{"compound": "(Al, F) co-substituted perovskite CaTiO₃ (1 Al on Ti sites and 1 F on O sites per 8 formula units)", "system": "most favorable arrangement found, cell and ions relaxed, space group P1, referred to pseudo-cubic axes a ≤ b ≤ c", "method": "PBEsol on r2SCAN+rVV10 geometries", "remark": "not checked against measurements", "mean Born effective charge of F along a [e]": -1.39, "mean Born effective charge of F along b [e]": -1.39, "mean Born effective charge of F along c [e]": -2.05}